DFT results

## Ge₃C (space group P3m1), +1.6% biaxial strain in the (0001) plane
GFN1-xTB (tight binding) results
near-Fermi-level density of states (DOS, window half-width ≈ 0.2 eV): 0.140 states/eV per atom
strain energy per atom: 5.316 meV atom⁻¹
half-trace of the in-plane stress tensor (compression negative): 2.734 GPa